DFT results

ThCr2Si2-type LaPd2As2 by DFT (PBE) (remark: without LO-TO splitting) → highest optical phonon frequency at Γ 227 cm^-1
SrCaHf2O6 in I-42m, -3.6% equibiaxial strain in (001), other strain components zero by DFT (PBEsol) (remark: doubtful) → orientationally averaged effective hole mass (harmonic average) 0.813 m0